Calculated properties

Within r²SCAN, hexagonal Ba3Ir2LaO9 (P6_3/mmc) is found to have an absolute local spin moment on Ir including SOC of 0.17 Bohr magnetons and a total spin magnetization with SOC of 0.88 μB per formula unit.
monoclinic Li3S6U2Zr (C2/m) was studied in r²SCAN, where its absolute local spin moment on U including SOC equals 2.17 Bohr magnetons.
MnPd14Sn (P4/mmm) was studied in r²SCAN, where its absolute local spin moment on Mn including SOC equals 4.24 Bohr magnetons and its total spin magnetization with SOC equals 6.18 μB per formula unit.
orthorhombic MnRbSbSe3 (Cmc2_1) was studied in r2SCAN+rVV10, where its absolute local spin moment on Mn including SOC equals 4.19 Bohr magnetons.
monoclinic Cl4O2PuTl2 (C2/m) was studied in r2SCAN+rVV10, where its absolute local spin moment on Pu including SOC equals 1.49 Bohr magnetons and its total spin magnetization with SOC equals 1.87 μB per formula unit.
Pa3As4 (I-43d) was studied in r²SCAN, where its absolute local spin moment on Pa including SOC equals 0.62 Bohr magnetons and its total spin magnetization with SOC equals 2.49 μB per formula unit.
Within r²SCAN, tetragonal Ca2FeIr3Si4 (P-4m2) is found to have an absolute local spin moment on Fe including SOC of 2.07 Bohr magnetons.
Within r²SCAN, YRhNpO6 (P-31c) is found to have an absolute local spin moment on Np including SOC of 0.97 Bohr magnetons and a total spin magnetization with SOC of 0.94 μB per formula unit.
Within r2SCAN+U, MnPuF6·3H2O (Cc) is found to have an absolute local spin moment on Mn including SOC of 4.19 Bohr magnetons, an absolute local spin moment on Pu including SOC of 3.46 Bohr magnetons and a total spin magnetization with SOC of 8.85 μB per formula unit.
monoclinic Ca2HfO6V (P2_1/c) was studied in r2SCAN+U, where its absolute local spin moment on V including SOC equals 0.80 Bohr magnetons and its total spin magnetization with SOC equals 1.00 μB per formula unit.
Within r²SCAN, orthorhombic Co10HfLa (Pmmm) is found to have an absolute local spin moment on La including SOC of 0.26 Bohr magnetons, an absolute local spin moment on Hf including SOC of 0.33 Bohr magnetons and a total spin magnetization with SOC of 14.90 μB per formula unit.
Ac2ScCrO6 (P21/c) was studied in r2SCAN+U, where its absolute local spin moment on Cr including SOC equals 2.40 Bohr magnetons.
tetragonal CoIr12Mn3 (P4/mmm) was studied in r²SCAN, where its absolute local spin moment on Mn including SOC equals 3.41 Bohr magnetons, its absolute local spin moment on Co including SOC equals 1.93 Bohr magnetons and its total spin magnetization with SOC equals 0.22 μB per formula unit.
monoclinic CrCuHfS4 (P2/m) was studied in r²SCAN, where its absolute local spin moment on Cr including SOC equals 2.74 Bohr magnetons.
ScNiIrSn (F-43m) was studied in r²SCAN, where its absolute local spin moment on Ni including SOC equals 0.58 Bohr magnetons.
UAuGa (P63/mmc) was studied in r²SCAN, where its absolute local spin moment on U including SOC equals 2.38 Bohr magnetons.
triclinic Br3I4TeV3 (P1) was studied in r2SCAN+U+rVV10, where its absolute local spin moment on Te including SOC equals 0.17 Bohr magnetons and its total spin magnetization with SOC equals 6.04 μB per formula unit.
tetragonal InNp2Pd2 (P4/mbm) was studied in r²SCAN, where its absolute local spin moment on Np including SOC equals 3.49 Bohr magnetons.
Within r2SCAN+rVV10, rhombohedral LaNa4Np3Se8 (R-3m) is found to have an absolute local spin moment on Np including SOC of 3.59 Bohr magnetons and a total spin magnetization with SOC of 11.61 μB per formula unit.
orthorhombic Ni2Rh3W (Cmmm) was studied in r²SCAN, where its absolute local spin moment on Ni including SOC equals 0.58 Bohr magnetons, its absolute local spin moment on Rh including SOC equals 0.24 Bohr magnetons and its total spin magnetization with SOC equals 1.66 μB per formula unit.
triclinic Ag2CsF8Hg (P-1) was studied in r²SCAN, where its absolute local spin moment on Ag including SOC equals 0.27 Bohr magnetons and its total spin magnetization with SOC equals 1.00 μB per formula unit.
Ba2US6 (P42/nmc) was studied in r2SCAN+rVV10, where its absolute local spin moment on U including SOC equals 1.76 Bohr magnetons and its total spin magnetization with SOC equals 1.90 μB per formula unit.
Within r2SCAN+rVV10, rhombohedral Eu2IP (R-3m) is found to have an absolute local spin moment on Eu including SOC of 6.76 Bohr magnetons and a total spin magnetization with SOC of 13.95 μB per formula unit.
NiGaAm3S7 (P63) was studied in r²SCAN, where its absolute local spin moment on Ni including SOC equals 1.29 Bohr magnetons, its absolute local spin moment on Am including SOC equals 5.69 Bohr magnetons and its total spin magnetization with SOC equals 17.53 μB per formula unit.
tetragonal Hf2RhTi (P4/mmm) was studied in r²SCAN, where its absolute local spin moment on Ti including SOC equals 1.42 Bohr magnetons.
Within r²SCAN, orthorhombic Ce3InPt3Sn2 (Amm2) is found to have an absolute local spin moment on Ce including SOC of 0.91 Bohr magnetons.
Within r²SCAN, tetragonal Mn4V5W (P4/mmm) is found to have an absolute local spin moment on Mn including SOC of 2.68 Bohr magnetons.
Within r²SCAN, orthorhombic InMn2Pt5 (Pbam) is found to have an absolute local spin moment on Mn including SOC of 4.11 Bohr magnetons, an absolute local spin moment on Pt including SOC of 0.19 Bohr magnetons and a total spin magnetization with SOC of 9.20 μB per formula unit.
Within r²SCAN, trigonal F6NaPt (P312) is found to have an absolute local spin moment on Pt including SOC of 0.20 Bohr magnetons.
Within r2SCAN+rVV10, Na2U2HfSe6 (C2/m) is found to have an absolute local spin moment on U including SOC of 2.41 Bohr magnetons, an absolute local spin moment on Hf including SOC of 0.16 Bohr magnetons and a total spin magnetization with SOC of 5.77 μB per formula unit.
Within r2SCAN+U, rhombohedral B4Cr3O12Pb (R32) is found to have an absolute local spin moment on Cr including SOC of 2.36 Bohr magnetons and a total spin magnetization with SOC of 8.00 μB per formula unit.
Within r2SCAN+U+rVV10, trigonal Cl9HgK3Mn2 (P-3m1) is found to have an absolute local spin moment on Mn including SOC of 4.42 Bohr magnetons.